Simulation summary

- pristine (001) facet of C54-type TiSi₂, surface Si atom (bonded to 4 Ti and 2 Si, and to Si of the adsorbate; level with the adsorbate-free surface's top heavy atom; one of 2 alike) beside intact adsorbed SiCl2, at a coverage of 0.64/nm²: RPBE ΔSCF on r2SCAN+rVV10 geometries (remark: its lab check passed, but had no case like this; the thin slab distorts; the surface is metastable, as it has a lower form; at best metastable, as a reacted form is lower) BE(Si 2p3/2) relative to the Fermi edge with single-line experimental calibration 99.24 eV, Si 2p3/2 relative binding energy (substrate line set to zero) 0.16 eV
- bare (111)-oriented rhodium surface, Si atom (in C4H10NSi; bonded to N, and to 3 Rh of the surface) of reacted SiH3(NEt2) (split into C4H10NSi (on Rh) and 3 × H (on Rh)), at a coverage of 1.01/nm²: PBEsol ΔSCF on r2SCAN+rVV10 geometries (remark: its lab check passed, but had no case like this; other products may be lower) BE(Si 2p3/2) relative to the Fermi edge with single-line experimental calibration 99.48 eV
- clean β-Si₃N₄(0001) surface, Si atom (in C5H16NSi2; bonded to N and 3 C) of reacted SiMe3(NHSiMe3) (split into C5H16NSi2 (on N and Si) and CH3 (on Si)), at a coverage of 0.67/nm²: PBEsol ΔSCF on r2SCAN+rVV10 geometries (remark: its lab check passed, but had no case like this; the surface is metastable, as it has a lower form; other products may be lower) BE(Si 2p3/2) relative to E_vac of the surface prior to adsorption (single-line experimental calibration) 107.01 eV, Si 2p3/2 relative binding energy (substrate line set to zero) 0.29 eV
- bare 4H-SiC(11-20), surface Si atom (bonded to 3 C, and to O of the adsorbate; level with the adsorbate-free surface's top heavy atom) beside reacted EtOH (split into C2H5O (on Si) and H (on C)), coverage 0.93 per nm²: HSE06 ΔSCF on r2SCAN+rVV10 geometries (remark: other products may be lower) BE(Si 2p3/2) relative to E_vac of the surface prior to adsorption (single-line experimental calibration) 105.35 eV, Si 2p3/2 relative binding energy (substrate line set to zero) -0.21 eV
- (NH₂ + H)/Si(100)-(2×1) (one pair per dimer, all NH₂ on one side of the row), Si atom (in ClH2Si; bonded to 2 H and Cl, and to N of the surface) of the adsorbed product of the step N-H* + SiH2Cl2 → N-SiH2Cl* + HCl, at a coverage of 0.85/nm²: PBEsol ΔSCF on r2SCAN+rVV10 geometries (remark: its lab check passed, but had no case like this; the product may have lower forms) BE(Si 2p3/2) relative to E_vac of the surface prior to adsorption (single-line experimental calibration) 105.83 eV, Si 2p3/2 relative binding energy (substrate line set to zero) 2.44 eV
- amorphous SiO2 with 4.1 OH per nm², Si atom (in C2H7O2Si; bonded to 2 O and C, and to O of the surface) of the adsorbed product of the step O-SiMe(OMe)2* + H2O → O-SiMe(OH)(OMe)* + MeOH (earlier: SiMe(OMe)3 binds at O-H and loses OMe as MeOH), coverage 0.69 per nm²: PBEsol ΔSCF on r2SCAN+rVV10 geometries (remark: its lab check passed, but had no case like this; one small patch, and a learned potential made the glass; the surface is metastable, as it has a lower form; the product may have lower forms) BE(Si 2p3/2) relative to E_vac of the surface prior to adsorption (single-line experimental calibration) 107.67 eV, Si 2p3/2 relative binding energy (substrate line set to zero) -0.92 eV
- bare GaN(10-10), Si atom (in H2ISi; bonded to 2 H and I, and to N of the surface) of reacted SiH2I2 (split into H2ISi (on Ga and N) and I (on Ga)), coverage 1.01 per nm²: r2SCAN ΔSCF on r2SCAN+rVV10 geometries (remark: its lab check passed, but had no case like this; other products may be lower) BE(Si 2p3/2) relative to E_vac of the surface prior to adsorption (single-line experimental calibration) 106.47 eV
- bare Mo(110), Si atom (bonded to 4 Mo of the surface) of reacted SiI4 (split into Si (on Mo) and 4 × I (on Mo)), coverage 0.89 per nm²: PBEsol ΔSCF on r2SCAN+rVV10 geometries (remark: its lab check passed, but had no case like this; other products may be lower) BE(Si 2p3/2) relative to the Fermi edge with single-line experimental calibration 98.47 eV
- Ru(0001)-(1×1)-H with H in all fcc hollows, Si atom (bonded to H and 2 Cl, and to 3 Ru of the surface) of intact adsorbed SiCl2, at a coverage of 0.99/nm²: PBEsol ΔSCF on r2SCAN+rVV10 geometries (remark: its lab check passed, but had no case like this; a bond of the surface opens) BE(Si 2p3/2) relative to the Fermi edge with single-line experimental calibration 100.92 eV